DFT-HSE06 run on BiInO3 [Pmc21], on the lattice of BiGaO3 finished: average nearest-neighbour interatomic distance = 2.025 angstrom, mean distance d_avg of the 5 nearest atoms from the In site = 2.024 angstrom
DFT-r2SCAN run on Ta3Cr [P4/mmm], (100) biaxial strain, ε∥ = +2%, ε⊥ = 0 finished: average nearest-neighbour interatomic distance = 2.767 angstrom, min. Cr–1NN distance = 2.720 angstrom, longest Cr–neighbour distance in the first coordination sphere = 2.720 angstrom
DFT-r2SCAN run on Y2VSbO8 [I-4m2], on the lattice of Y2VAsO8 finished: average nearest-neighbour interatomic distance = 1.849 angstrom, mean distance d_avg of the 4 nearest atoms from the Sb site = 1.843 angstrom
DFT-r2SCAN run on ZrZn2Si [P4/mmm], constrained to the TiZn2Si lattice finished: average nearest-neighbour interatomic distance = 2.659 angstrom, mean distance d_avg of the 12 nearest atoms from the Zr site = 2.708 angstrom
DFT-r2SCAN run on Pb2ZnSnSe4 [P2/m], constrained to the Pb2CdSnSe4 lattice finished: average nearest-neighbour interatomic distance = 2.922 angstrom, mean distance d_avg of the 6 nearest atoms from the Zn site = 2.840 angstrom
DFT-r2SCAN run on chalcopyrite Ga0.5Al0.5N, (100) biaxial strain, ε∥ = +2.4%, ε⊥ = 0 finished: average nearest-neighbour interatomic distance = 1.934 angstrom, min. Al–1NN distance = 1.917 angstrom, longest Al–neighbour distance in the first coordination sphere = 1.917 angstrom
DFT-r2SCAN run on LaPd2As2 [I4/mmm], constrained to the CaPd2As2 lattice finished: average nearest-neighbour interatomic distance = 2.655 angstrom, mean distance d_avg of the 16 nearest atoms from the La site = 3.314 angstrom
DFT-r2SCAN run on Mg2Zn4S3Te3 [P3m1], on the lattice of Cd2Zn4S3Te3 finished: average nearest-neighbour interatomic distance = 2.493 angstrom, mean distance d_avg of the 4 nearest atoms from the Mg site = 2.623 angstrom
DFT-r2SCAN run on CaMg2Pt2 [I4/mmm], constrained to the CaMg2Au2 lattice finished: average nearest-neighbour interatomic distance = 2.830 angstrom, mean distance d_avg of the 5 nearest atoms from the Pt site = 2.737 angstrom
DFT-HSE06 run on GeS2 [I-42d], +3% biaxial strain in the (001) plane, other dimensions held finished: average nearest-neighbour interatomic distance = 2.234 angstrom, min. Ge–1NN distance = 2.234 angstrom, longest Ge–neighbour distance in the first coordination sphere = 2.234 angstrom
DFT-r2SCAN run on CaYRh2 [Fm-3m], constrained to the CaYPt2 lattice finished: average nearest-neighbour interatomic distance = 3.002 angstrom, mean distance d_avg of the 8 nearest atoms from the Rh site = 3.002 angstrom
DFT-r2SCAN run on Ni2AgSn [P63/mmc], constrained to the Ni2InSn lattice finished: average nearest-neighbour interatomic distance = 2.600 angstrom, mean distance d_avg of the 8 nearest atoms from the Ag site = 2.779 angstrom
DFT-r2SCAN run on HgCd2SSe2 [P3m1], constrained to the HgZn2SSe2 lattice finished: average nearest-neighbour interatomic distance = 2.468 angstrom, mean distance d_avg of the 4 nearest atoms from the Cd site = 2.470 angstrom
HSE06+D3 run on InSe [C2/m], (100) biaxial strain, ε∥ = +1.5%, ε⊥ = 0 finished: average nearest-neighbour interatomic distance = 2.673 angstrom, min. In–1NN distance = 2.673 angstrom, longest In–neighbour distance in the first coordination sphere = 2.799 angstrom
DFT-r2SCAN run on Mg2AlSi [Amm2], constrained to the Mg2GaSi lattice finished: average nearest-neighbour interatomic distance = 2.583 angstrom, mean distance d_avg of the 9 nearest atoms from the Al site = 2.781 angstrom
DFT-r2SCAN run on ZrHfNbN3 [P3m1], (0001) biaxial strain, ε∥ = -2.25%, ε⊥ = 0 finished: average nearest-neighbour interatomic distance = 2.201 angstrom, min. Nb–1NN distance = 2.196 angstrom, longest Nb–neighbour distance in the first coordination sphere = 2.229 angstrom